DFT results

crystal  system  functional  remark  result
hydroxylated α-Al2O3(0001) with a bridging OH density of 15.3 nm⁻²  band of the O-H stretch of weakly hydrogen-bonded OH bonded to two Al (3 modes per cell) at the reacting site after the step O-H* + HfBr4 → O-HfBr3* + HBr, 1.4 nm² cell  rev-vdW-DF2  such values missed their lab check in r2SCAN+rVV10; the product may have lower forms  harmonic wavenumber (intensity-weighted mean) 3537 cm-1
clean Ir(111) surface  band of the in-plane vibration of H bonded to three Ir (the lower in wavenumber of 2 such; one mode per cell) at the reacting site after the step Ru(EtCp)2 → C14H17Ru* + H* (Ru(EtCp)2 dissociates at a C-H bond of an ethyl's CH3), 1.0 nm² cell  r2SCAN+rVV10  such values missed their lab check in r2SCAN+rVV10; the product may have lower forms  harmonic wavenumber 664 cm-1; harmonic wavenumber with D in place of H 469 cm-1
OH-terminated amorphous InGaZnO4 (6.9 OH nm⁻²)  band of the rock of CH3 bonded to C (the 2nd highest in wavenumber of 4 such; one mode per cell) at the reacting site before the step O-AlMe(OiPr)* + H2O → O-Al(OH)(OiPr)* + CH4 (earlier: AlMe2(OiPr) monomer binds at O-H and loses Me as CH4), 1.2 nm² cell  DFT-PBEsol  such values missed their lab check in r2SCAN+rVV10; one small patch, and a learned potential made the glass  harmonic wavenumber 1094 cm-1
zinc(II) oxide  Si_Zn-Cu_Zn complex, charge +2, C1 symmetry, local vibrational mode: the highest of 4, mainly a stretch of O-Si  PBEsol at r2SCAN's lattice  its lab check passed, but had no case like this  harmonic wavenumber 862 cm-1